{"compound": "Si2CN4", "space_group": "Aea2, #41", "system": "cobalt at the carbon position", "method": "r2SCAN with HSE06 band edges", "remark": "such peaks were too low in GaN; this method missed its lab check on levels", "vertical emission energy for radiative hole capture by the -1 state [eV]": 2.06}
{"compound": "ordered Hf0.5Zr0.5O2", "space_group": "P-1, #2", "system": "palladium at the hafnium position, an ordered alloy", "method": "r2SCAN with HSE06 band edges", "remark": "a charge may not be stable; such peaks were too low in GaN", "Eem (radiative e⁻ capture, initial charge -1) [eV]": 1.00}
{"compound": "ordered Sc0.125Al0.875N", "space_group": "Cm, #8", "system": "bismuth at the scandium position, an ordered alloy", "method": "r2SCAN with HSE06 band edges", "remark": "such peaks were too low in GaN", "vertical emission energy for radiative hole capture by the 0 state [eV]": 2.12}
{"compound": "ordered ZnSe0.25S0.75", "space_group": "P-43m, #215", "system": "vanadium at the zinc position, an ordered alloy", "method": "r2SCAN with HSE06 band edges", "remark": "such peaks were too low in GaN; this method missed its lab check on levels", "vertical emission energy for radiative hole capture by the 0 state [eV]": 1.30}
{"compound": "Mg3CdTe4", "space_group": "P-43m", "system": "Bi on Mg's site, an ordered alloy", "method": "r2SCAN+rVV10 with HSE06 band edges", "remark": "such peaks were too low in GaN", "vertical emission energy for radiative hole capture by the 0 state [eV]": 1.06}
{"compound": "ordered Ga0.75Al0.25P", "space_group": "P-43m, #215", "system": "vanadium at the aluminum position, an ordered alloy", "method": "r2SCAN with HSE06 band edges", "remark": "such peaks were too low in GaN; this method missed its lab check on levels", "vertical emission energy for radiative hole capture by the -1 state [eV]": 1.67}
{"compound": "ordered Mg0.5Zn0.5Se", "space_group": "P-4m2, #115", "system": "tantalum at the zinc position, an ordered alloy", "method": "r2SCAN+rVV10 with HSE06 band edges", "remark": "such peaks were too low in GaN", "Eem (radiative e⁻ capture, initial charge +2) [eV]": 1.33}
{"compound": "ordered Mg0.5Zn0.5O", "space_group": "Pmc21, #26", "system": "palladium at the zinc position, an ordered alloy", "method": "r2SCAN with HSE06 band edges", "remark": "such peaks were too low in GaN", "Eem (radiative e⁻ capture, initial charge +1) [eV]": 1.29}
{"compound": "ordered GeSe0.75S0.25", "space_group": "P-1, #2", "system": "platinum interstitial, an ordered alloy", "method": "r2SCAN+rVV10 with HSE06 band edges", "remark": "a lower state may be missing; such peaks were too low in GaN", "Eem (radiative e⁻ capture, initial charge +2) [eV]": 0.61}
{"compound": "Y3Al5O12 garnet", "system": "bismuth at the yttrium position", "method": "r2SCAN with HSE06 band edges", "remark": "such peaks were too low in GaN", "Eem (radiative e⁻ capture, initial charge +1) [eV]": 3.82}
{"compound": "MgAl2O4 spinel", "system": "tantalum at the aluminum position", "method": "r2SCAN with HSE06 band edges", "remark": "such peaks were too low in GaN", "vertical emission energy for radiative hole capture by the +1 state [eV]": 2.90}
{"compound": "Al7BN8", "space_group": "Cm, #8", "system": "nickel interstitial, an ordered alloy", "method": "r2SCAN with HSE06 band edges", "remark": "a lower state may be missing; such peaks were too low in GaN", "Eem (radiative e⁻ capture, initial charge +1) [eV]": 1.98}
{"compound": "ordered In0.5Al0.5P", "space_group": "P-4m2, #115", "system": "tin at the phosphorus position", "method": "r2SCAN with HSE06 band edges", "remark": "such peaks were too low in GaN; this method missed its lab check on levels", "Eem (radiative e⁻ capture, initial charge 0) [eV]": 1.01}